We ran r²SCAN on Zr₂Hg₃Ge₂Te₂ (space group I4/mmm, tetragonal) and found that its average volume per atom is 24.6 Å3/atom. When Mn₂CrSbO₆ (space group R3, rhombohedral) is calculated with r²SCAN, the mass per unit volume is 5.61 g/cm^3, the formation energy with respect to competing phases is 42 meV atom⁻¹ and the E_coh is 4.92 eV/atom.